Simulation summary

## TbCd2 (P6/mmm)
r²SCAN results
free-carrier plasma energy without interband screening: 5.17 eV
unscreened plasma energy (minimum over polarisation directions): 4.50 eV
lowest plasmon frequency: 7.35 eV
plasmonic quality factor −ε_1/ε_2 at 633 nm: 0.59
solar absorptance at zero transmittance: 42 %
T_vis of a 10 nm film: 43 %

## Sr6Sn2ON (Fm-3m)
r²SCAN+rVV10 results
free-carrier plasma energy without interband screening: 2.42 eV
lowest plasmon frequency: 8.04 eV
solar absorptance at zero transmittance: 71 %
T_vis of a 10 nm film: 58 %
mean imaginary dielectric constant ε₂ due to interband transitions at wavelengths of 800 to 2500 nm: 3.1

## LaYAu2 (Amm2)
r²SCAN results
free-carrier plasma energy without interband screening: 3.62 eV
unscreened plasma energy (minimum over polarisation directions): 3.37 eV
lowest plasmon frequency: 12.19 eV
plasmonic quality factor −ε_1/ε_2 at 633 nm: 0.69
solar absorptance at zero transmittance: 38 %
T_vis of a 10 nm film: 39 %

## BaPtSn2 (Cmcm)
r²SCAN results
free-carrier plasma energy without interband screening: 4.01 eV
unscreened plasma energy (minimum over polarisation directions): 2.86 eV
lowest plasmon frequency: 11.50 eV
solar absorptance at zero transmittance: 50 %
T_vis of a 10 nm film: 32 %
width of the hyperbolic region: 0.00 eV

## Sr2RhZn3 (Pmm2)
r²SCAN results
free-carrier plasma energy without interband screening: 4.62 eV
unscreened plasma energy (minimum over polarisation directions): 4.18 eV
lowest plasmon frequency: 5.66 eV
plasmonic quality factor −ε_1/ε_2 at 633 nm: 0.62
solar absorptance at zero transmittance: 35 %
T_vis of a 10 nm film: 34 %

## Ti2FeNi (P4/mmm)
r²SCAN results
free-carrier plasma energy without interband screening: 5.33 eV
unscreened plasma energy (minimum over polarisation directions): 5.21 eV
lowest plasmon frequency: 15.47 eV
solar absorptance at zero transmittance: 44 %
T_vis of a 10 nm film: 24 %
width of the hyperbolic region: 0.00 eV

## Mg3In2Ga (Cmmm)
r²SCAN results
free-carrier plasma energy without interband screening: 9.09 eV
unscreened plasma energy (minimum over polarisation directions): 8.41 eV
lowest plasmon frequency: 11.97 eV
plasmonic quality factor −ε_1/ε_2 at 633 nm: 0.57
solar absorptance at zero transmittance: 17 %
T_vis of a 10 nm film: 12 %

## AcZnAl3 (I4mm)
r²SCAN results
free-carrier plasma energy without interband screening: 3.66 eV
unscreened plasma energy (minimum over polarisation directions): 2.97 eV
lowest plasmon frequency: 13.35 eV
solar absorptance at zero transmittance: 37 %
T_vis of a 10 nm film: 14 %
width of the hyperbolic region: 0.00 eV

## Sr2Pd2Cu (Immm)
r²SCAN results
free-carrier plasma energy without interband screening: 4.22 eV
unscreened plasma energy (minimum over polarisation directions): 3.58 eV
lowest plasmon frequency: 7.12 eV
plasmonic quality factor −ε_1/ε_2 at 633 nm: 0.21
solar absorptance at zero transmittance: 48 %
T_vis of a 10 nm film: 43 %

## Pd6ZnAl (P4/mmm)
r²SCAN results
free-carrier plasma energy without interband screening: 5.64 eV
unscreened plasma energy (minimum over polarisation directions): 5.44 eV
plasmonic quality factor −ε_1/ε_2 at 633 nm: 0.10
solar absorptance at zero transmittance: 34 %
T_vis of a 10 nm film: 18 %
width of the hyperbolic region: 0.00 eV

## NbV5Mo4 (P4/mmm)
r²SCAN results
free-carrier plasma energy without interband screening: 6.41 eV
unscreened plasma energy (minimum over polarisation directions): 5.39 eV
lowest plasmon frequency: 11.16 eV
plasmonic quality factor −ε_1/ε_2 at 633 nm: 0.02
solar absorptance at zero transmittance: 33 %
T_vis of a 10 nm film: 15 %

## Ag5Sn (C2)
r²SCAN results
free-carrier plasma energy without interband screening: 6.29 eV
unscreened plasma energy (minimum over polarisation directions): 6.22 eV
plasmonic quality factor −ε_1/ε_2 at 633 nm: 1.3
solar absorptance at zero transmittance: 22 %
T_vis of a 10 nm film: 27 %
width of the hyperbolic region: 0.00 eV

## In3Ga7 (C2/m)
r²SCAN results
free-carrier plasma energy without interband screening: 7.44 eV
unscreened plasma energy (minimum over polarisation directions): 6.32 eV
lowest plasmon frequency: 12.63 eV
plasmonic quality factor −ε_1/ε_2 at 633 nm: 2.2
solar absorptance at zero transmittance: 12 %
T_vis of a 10 nm film: 11 %

## BiPdPtO6 (P-31c)
r²SCAN results
free-carrier plasma energy without interband screening: 2.43 eV
unscreened plasma energy (minimum over polarisation directions): 1.90 eV
lowest plasmon frequency: 1.32 eV
extent of the optically clear region above the plasmon energy: 0.00 eV
solar absorptance at zero transmittance: 70 %
T_vis of a 10 nm film: 55 %

## Ta4Nb4W (I4/mmm)
r²SCAN results
free-carrier plasma energy without interband screening: 6.64 eV
unscreened plasma energy (minimum over polarisation directions): 5.85 eV
lowest plasmon frequency: 13.88 eV
plasmonic quality factor −ε_1/ε_2 at 633 nm: 0.11
solar absorptance at zero transmittance: 33 %
T_vis of a 10 nm film: 27 %

## Nb2Ru3Zn (Cmmm)
r²SCAN results
free-carrier plasma energy without interband screening: 3.28 eV
unscreened plasma energy (minimum over polarisation directions): 2.68 eV
lowest plasmon frequency: 14.03 eV
solar absorptance at zero transmittance: 42 %
T_vis of a 10 nm film: 10 %
width of the hyperbolic region: 0.00 eV